an As vacancy with added NH near the interface of Al2O3 on cation-terminated In0.5Ga0.5As(001), 2.0 Å into the In0.5Ga0.5As from interface 1, the upper cation-terminated (001) face of In0.5Ga0.5As against Al2O3 by TASK (remark: one site in one model; a metastable level in HSE06; the same calculation in HSE06 missed its lab check) -> E_t − E_v (0/-1), In0.5Ga0.5As 0.57 eV